Cu(111) (clean surface), ordered monolayer of the thiol C10H5F17S (R-SH → RS* + ½ H2, R = 1H,1H,2H,2H-perfluorodecyl), Γ = 2.6 molecules nm⁻², 1/cell; BEEF-vdW on rev-vdW-DF2 geometries (remark: not checked against measurements); work function Φ of the uncoated substrate: 4.99 eV